Computed values

| Formula | Functional | Remark | Result |
|---|---|---|---|
| Sb2S3(100) (Pnma) on a GaN(11-20) (P6_3mc) substrate | r²SCAN+rVV10 | - | W_sep 0.99 J/m^2; minimum interfacial distance 2.15 angstrom; interface dipole (ID) 0.26 eV |
| F-43m AlAs(110) on Cm ScAl3N4(010) [wurtzite (11-20)] | r²SCAN+rVV10 | - | W_sep 1.34 J/m^2; minimum interfacial distance 1.86 angstrom; interface dipole (ID) 1.40 eV |
| InSb(110) (F-43m) on a ZrO2(100) (P4_2/nmc) substrate | r²SCAN+rVV10 | - | W_sep 0.57 J/m^2; minimum interfacial distance 2.05 angstrom; interface dipole (ID) 1.38 eV |
| R-3m ScAlCO(01-12) on R-3 TiNb3O6(11-20) | r²SCAN+rVV10 | - | W_sep 1.02 J/m^2; minimum interfacial distance 2.02 angstrom; interface dipole (ID) -0.98 eV |
| CdSiAs2(110) (I-42d) on a ScVO4(101) (I4_1/amd) substrate | r²SCAN+rVV10 | - | W_sep 0.55 J/m^2; minimum interfacial distance 1.73 angstrom; interface dipole (ID) 1.05 eV |
| SrN2O6(110) (Pa-3) on an InGaSb2(100) (P-4m2) [zincblende (110)] substrate | r²SCAN+rVV10 | - | W_sep 0.31 J/m^2; minimum interfacial distance 2.35 angstrom; interface dipole (ID) -0.09 eV |
| Pm-3m ErMg(100) on Pmc21 ScAlN2(010) [wurtzite (10-10)] | r²SCAN+rVV10 | this method failed a lab check: work of separation | W_sep 2.08 J/m^2 |
| fluorite-type CoSi2(111)/K(110) interface | r²SCAN+rVV10 | - | W_sep 1.30 J/m^2; metal–substrate work of adhesion Wa (not exceeding 2σ_metal) 0.26 J/m^2; angle of contact 0 degrees; equilibrium interfacial distance d0 2.50 angstrom |
| Pd2Si(11-21) (P-62m) on a Ga2O3(01-12) (R-3c) substrate | r²SCAN+rVV10 | this method failed a lab check: work of separation | W_sep 1.71 J/m^2 |
| Al2O3(100) (C2/m) on an AgGaS2(101) (I-42d) substrate | r²SCAN+rVV10 | - | W_sep 0.45 J/m^2; minimum interfacial distance 1.98 angstrom; interface dipole (ID) -1.35 eV |
| AgScO2(0001) (R-3m) on an InGaP2(112) (P-4m2) [zincblende (110)] substrate | r²SCAN+rVV10 | - | W_sep 1.49 J/m^2; minimum interfacial distance 2.17 angstrom; interface dipole (ID) -1.46 eV |
| Co2Si-type Ni2Si(210)/CoAl(110) interface | r²SCAN+rVV10 | - | W_sep 3.93 J/m^2; metal–substrate work of adhesion Wa (not exceeding 2σ_metal) 3.93 J/m^2; angle of contact 62 degrees; equilibrium interfacial distance d0 1.80 angstrom |
| Fd-3m Ge(111) on P-3m1 CaMg2N2(0001) | r²SCAN+rVV10 | - | W_sep 1.38 J/m^2; minimum interfacial distance 1.91 angstrom; interface dipole (ID) 2.03 eV |
| I-42d CuInSe2(101) on P63/mmc MoSe2(0001) | r²SCAN+rVV10 | - | W_sep 0.23 J/m^2; minimum interfacial distance 2.49 angstrom; interface dipole (ID) 0.23 eV |
| Fm-3m Ag(111) on P21/c La2SiO5(100) | r²SCAN+rVV10 | this method failed a lab check: work of separation | W_sep 0.75 J/m^2 |
| wurtzite-type BeO(10−10)/Ag(111) interface | r²SCAN+rVV10 | this method failed a lab check: a work of adhesion's change between two substrates | W_sep 0.57 J/m^2; metal–substrate work of adhesion Wa (not exceeding 2σ_metal) 0.57 J/m^2; angle of contact 123 degrees |